First-principles data

Compound  Space group  System  Method  Remark  Result
tetragonal AlTiN2  I41/amd, #141  Sb substitutional on Ti, alloy with an ordered atomic arrangement  RPBE on r2SCAN geometries  not checked against measurements  defect formation energy of dissolved Sb, chemical potentials fixed by bulk Sb and bulk Ti 7.89 eV
sinoite (disilicon dinitride oxide)  -  Co substitutional on Si, charge 0, spin 5/2, about C1 symmetry, nucleus: Si with 1 O at 1.62 Å and 3 N at 1.71 to 1.73 Å, 3.06 Å from the atom with the most spin  HSE06 hybrid DFT  the isotropic part lacks core polarization  isotropic part of the ²⁹Si hyperfine tensor -1.46 MHz; anisotropic HF interaction constant b for ²⁹Si (defined by A∥ = a + 2b) -0.60 MHz
rhombohedral dibismuth tritelluride  -  Pd at an interstitial site  HSE06 hybrid DFT  this charge state isn't settled  closest palladium–tellurium distance, charge state +2 2.84 Å; closest palladium–tellurium distance, charge state +1 2.83 Å
Ru  P63/mmc  Mn-N pair (Mn on Ru's site and interstitial N), 96-site supercell, 3.35 Å apart, sharing 3 host neighbours, N beside 6 Ru  r2SCAN meta-GGA  the functionals find different magnetic states  atomic magnetic moment of manganese 3.27 Bohr magnetons; atomic magnetic moment of nitrogen 0.01 Bohr magnetons
bare monoclinic HfO2(001)  -  surface O atom (bonded to 2 Hf, and to O of the adsorbate; 0.3 Å below the adsorbate-free surface's top heavy atom) beside adsorbed atomic O, coverage 0.95 per nm²  HSE06 ΔSCF on r2SCAN+rVV10 geometries  its lab check passed, but had no case like this; the surface is metastable, as it has a lower form; less sure, as electrons probably drifted into a level that the hole pulls down  O 1s core ionization energy (relative to the vacuum level of the surface with no adsorbate, calibrated using one experimental peak) 537.92 eV; EB(O 1s) − EB(substrate O 1s) 1.88 eV
A-lanthanum sesquioxide  -  Zr–H complex (Zr_La–H_i), C1-symmetric defect with net charge +2  RPBE at r2SCAN's lattice  the structure may be metastable in r2SCAN; further local modes may be missing  H–O bond length at the defect 0.996 Å; d(H···O) from the defect H to the closest acceptor it faces 1.681 Å
(111)-oriented bixbyite In2O3 with a clean surface  -  ligand transfer O* + SOF2 → O-SOF* + F*, which hands F to a top In atom (originally bonded to 5 O), 1.78 nm² surface cell  transition-state theory on HSE06-D3(BJ)//r2SCAN+rVV10  not checked against measurements; a higher saddle may lie on the way  log10 of the rate per empty site in s⁻¹ for gas-phase reactant at 1 Torr crossing the barrier at 250 °C 0.0; log10 of the rate per empty site in s⁻¹ for gas-phase reactant at 1 Torr crossing the barrier at 350 °C 0.2
a-La2Hf2O7  -  reaction Hf-O + H2O → Hf-OH + H-O of one molecule with one Hf-O bond, at one typical bond  r2SCAN+rVV10  this method missed its lab check on reaction energies; a learned potential made the glass; the search is unsure in glasses with a metal; many such bonds gave no path; the energy may include a settling of the glass  net reaction energy E_rxn (reference: molecule in vacuum and empty glass matrix, negative values favorable) -0.54 eV
free-standing Al2O3(001) (θ parent phase, C2/m, thickness of 3 cation layers)  -  indices based on a 11.8 × 2.9 × 5.6 Å unit cell, bare surfaces  r2SCAN+rVV10  not checked against measurements; it may have no barrier to the lower form; only metastable  surface energy γ (mean of both faces) 2.27 J/m2; excess energy over the bulk α (corundum-type, R-3c) phase 885.6 meV per cation; ΔE above the lowest-energy configuration found for the same film 82 meV per cation; magnitude of the vacuum-level offset between the two faces 0.64 eV
OH⁻-mediated aqueous cleavage of the Ge-Ge bond of Ge(OH)-Ge at a cage corner, in a ten-atom germanium cluster model capped with H mimicking a (111) face  -  3 extra explicit H2O, [etchant] = 1 M, direct route, no adduct  ωB97M-V/C-PCM//B3LYP-D4  this method missed its lab check; the vibrations don't confirm a saddle  ΔG‡ of the first step (concerted Ge–O formation and Ge–Ge cleavage) measured from the separated reactants at 25 °C 50.2 kJ/mol
amorphous phase of In-Ga-Zn-O with 1:1:2 cation stoichiometry  -  Zn atom (bonded to 4 O; 3.84 Å from the defect) at an O vacancy holding one H (charge -1; as H on metal; the missing O was bonded to 1 In, 1 Ga and 2 Zn; nearest metals In at 2.0 Å, Zn at 2.0 Å, Zn at 2.1 Å, Ga at 2.2 Å and Zn at 3.4 Å)  LAK on r2SCAN geometries  such values missed their lab check; a learned potential made the glass; metals trap two of the electrons, and in HSE06 such forms are almost never as stable as charge +1  ⁶⁷Zn quadrupolar coupling constant C_Q 25.1 MHz
orthorhombic titanium monosilicide  Pnma, #62  vacancy-mediated migration of K, substituting for Si, with an Si vacancy partner, cell setting b < c < a  optB86b-vdW on r2SCAN geometries  not checked against measurements; the host rearranges differently round the pair and the lone vacancy; in the lowest pair an atom of Ti has filled the Si vacancy and left its own site empty  solute–vacancy binding energy (positive = attractive) 1.62 eV